Simulation summary

In2GaSbAs2 in P3m1, Hg substituting for Ga (next to 3 As and 1 Sb), 1 in 6 by PW91 => theoretical gap between filled and empty levels 0.000 eV
Zn2STe in P3m1, (11-20) surface, 8.1 Å film by HSE03 => ionization potential 5.88 eV
rhombohedral Y2In2AlGa3O12 in R3 by DFT (PBE) (remark: doubtful: it includes the strain energy of another functional's geometry) => formation energy -2.21 eV per atom
(0001) beta-Ge3N4 surface in P63/m, 7.8 Å thick by DFT (PBE) => ionization potential 5.94 eV